Computed values

We ran DFT-PBEsol on Zr3GeO8 (Cmmm) and found that its transverse speed of sound in a polycrystal is 4.271 km/s and its elastic Debye temperature is 622.1 K.
We ran DFT-PBE on Al3As2Sb (I-4m2, no. 119) and found that its transverse speed of sound in a polycrystal is 3.044 km/s and its elastic Debye temperature is 341.5 K.
We ran DFT-r2SCAN on TaW (Cmmm, no. 65) and found that its transverse speed of sound in a polycrystal is 1.977 km/s and its elastic Debye temperature is 259.3 K.
We ran DFT-PBEsol on InAlPSb (Pmm2) and found that its transverse speed of sound in a polycrystal is 2.546 km/s and its elastic Debye temperature is 281.9 K.
When Pb2ScNbO6 (Amm2) is calculated with DFT-PBEsol, the transverse speed of sound in a polycrystal is 2.493 km/s and the elastic Debye temperature is 346.5 K.
When PbCaZr2O6 (Cmmm) is calculated with DFT-PBE, the transverse speed of sound in a polycrystal is 3.621 km/s and the elastic Debye temperature is 497.8 K.
When cubic tungstia is calculated with DFT-PBEsol, the transverse speed of sound in a polycrystal is 4.333 km/s and the elastic Debye temperature is 600.1 K. As measured, WO3 (phase not stated) has a Debye temperature of 380 K (1 to 55 K, calorimetric, heat capacity).
When NbTiAlC (P-6m2) is calculated with PET-OMAD-S (machine-learned potential), the transverse speed of sound in a polycrystal is 4.460 km/s and the elastic Debye temperature is 610.0 K.
When Ga2LiNaTe4 (P-421m, no. 113) is calculated with PET-MAD-S 1.6 (machine-learned potential) (remark: doubtful: it relaxed to a cell whose proportions differ from the given one's by over 8%), the transverse speed of sound in a polycrystal is 1.240 km/s and the elastic Debye temperature is 130.8 K.
We ran EAM (force field) on MoTaW2 (C2/m, no. 12) (C2/m ordering, 67% unlike pairs) and found that its transverse speed of sound in a polycrystal is 2.730 km/s and its elastic Debye temperature is 358.3 K.
When Al3Cu (Cmmm, no. 65) is calculated with DFT-PBE, the transverse speed of sound in a polycrystal is 3.181 km/s and the elastic Debye temperature is 427.9 K.
When SnGeSi4 (P3m1) is calculated with DFT-r2SCAN, the transverse speed of sound in a polycrystal is 3.873 km/s and the elastic Debye temperature is 449.7 K.